Calculated properties

NaLiNpBr6 (P-31c) / r²SCAN+rVV10 / hole mass (in the ab plane): 31 m_e / hole mass (along c): 24 m_e
Cl4 Co1 Cs2 (Pnma) / r²SCAN+U+rVV10 / hole mass (along b): 8.0 m_e / hole mass (along a): 10 m_e